Calculated properties

monoclinic CrLiP2O7 (space group No. 4) by r²SCAN+U and HSE06 -> largest longitudinal e 0.34 C/m², largest longitudinal d 2.4 pC/N, largest shear d 3.5 pC/N, size of hydrostatic d 3.5 pC/N, largest longitudinal g 43.7 mV m/N, largest thickness coupling k2 1.5 %
tetragonal VSnCrO6 (space group No. 102) by r²SCAN+U and HSE06 -> largest longitudinal e 1.00 C/m², largest longitudinal d 3.6 pC/N, largest shear d 7.4 pC/N, size of hydrostatic d 3.6 pC/N, largest longitudinal g 11.0 mV m/N, largest thickness coupling k2 0.9 %
tetragonal FeCuYBaO5 (space group No. 99) by PBEsol+U -> largest longitudinal e 2.09 C/m², largest longitudinal d 18.0 pC/N, largest shear d 14.4 pC/N, size of hydrostatic d 13.6 pC/N, largest longitudinal g 79.3 mV m/N, largest thickness coupling k2 14.6 %
cubic RhSbTe (space group No. 198) by DFT (r2SCAN) -> largest longitudinal e 0.22 C/m², largest longitudinal d 1.8 pC/N, largest shear d 3.1 pC/N, size of hydrostatic d 0.0 pC/N, largest longitudinal g 6.9 mV m/N, largest thickness coupling k2 0.1 %
Ba2ScGaTe5 (space group Cmc21) by r²SCAN+rVV10 and r²SCAN -> largest longitudinal e 0.11 C/m², largest longitudinal d 10.2 pC/N, largest shear d 17.1 pC/N, size of hydrostatic d 4.2 pC/N, largest longitudinal g 72.4 mV m/N, largest thickness coupling k2 0.2 %
tetragonal Al2CuAgTe4 (space group No. 121) by r²SCAN+rVV10 and r²SCAN -> largest longitudinal e 0.01 C/m², largest longitudinal d 0.2 pC/N, largest shear d 0.7 pC/N, size of hydrostatic d 0.0 pC/N, largest longitudinal g 2.7 mV m/N, largest thickness coupling k2 0.0 %
hexagonal BaSb (space group No. 187) by r²SCAN+rVV10 and r²SCAN -> largest longitudinal e 0.08 C/m², largest longitudinal d 3.5 pC/N, largest shear d 7.1 pC/N, size of hydrostatic d 0.0 pC/N, largest longitudinal g 40.3 mV m/N, largest thickness coupling k2 0.1 %
GaAl3P4 (space group P-43m) by DFT (r2SCAN) -> largest longitudinal e 0.04 C/m², largest longitudinal d 0.3 pC/N, largest shear d 0.5 pC/N, size of hydrostatic d 0.0 pC/N, largest longitudinal g 3.0 mV m/N, largest thickness coupling k2 0.0 %
monoclinic AgZn3C4O12 (space group No. 5) by r²SCAN and HSE06 -> largest longitudinal e 0.33 C/m², largest longitudinal d 2.7 pC/N, largest shear d 5.3 pC/N, size of hydrostatic d 1.3 pC/N, largest longitudinal g 26.6 mV m/N, largest thickness coupling k2 0.5 %
rhombohedral AlCdSbSe (space group No. 160) by r²SCAN+rVV10 and r²SCAN -> largest longitudinal e 0.25 C/m², largest longitudinal d 2.5 pC/N, largest shear d 2.4 pC/N, size of hydrostatic d 2.4 pC/N, largest longitudinal g 25.1 mV m/N, largest thickness coupling k2 0.6 %
Ca3Al3SbSi2O14 (space group P321) by DFT (r2SCAN) -> largest longitudinal e 0.37 C/m², largest longitudinal d 4.3 pC/N, largest shear d 10.0 pC/N, size of hydrostatic d 0.0 pC/N, largest longitudinal g 34.1 mV m/N, largest thickness coupling k2 0.7 %
trigonal CrLiRbO4 (space group No. 159) by DFT (r2SCAN) -> largest longitudinal e 0.23 C/m², largest longitudinal d 6.5 pC/N, largest shear d 11.9 pC/N, size of hydrostatic d 2.5 pC/N, largest longitudinal g 125 mV m/N, largest thickness coupling k2 1.5 %
HoHSe (space group P-6m2) by DFT (r2SCAN) -> largest longitudinal e 0.32 C/m², largest longitudinal d 2.4 pC/N, largest shear d 4.7 pC/N, size of hydrostatic d 0.0 pC/N, largest longitudinal g 20.2 mV m/N, largest thickness coupling k2 0.5 %
orthorhombic Hf3O3N2 (space group No. 36) by DFT (r2SCAN) -> largest longitudinal e 0.87 C/m², largest longitudinal d 2.9 pC/N, largest shear d 2.6 pC/N, size of hydrostatic d 2.6 pC/N, largest longitudinal g 15.2 mV m/N, largest thickness coupling k2 1.3 %
hexagonal CaOHCl (space group No. 186) by DFT (r2SCAN) -> largest longitudinal e 0.86 C/m², largest longitudinal d 22.9 pC/N, largest shear d 21.8 pC/N, size of hydrostatic d 8.4 pC/N, largest longitudinal g 296 mV m/N, largest thickness coupling k2 19.3 %
BiPdSbO6 (space group P312) by DFT (r2SCAN) -> largest longitudinal e 0.59 C/m², largest longitudinal d 5.1 pC/N, largest shear d 11.0 pC/N, size of hydrostatic d 0.0 pC/N, largest longitudinal g 28.0 mV m/N, largest thickness coupling k2 0.7 %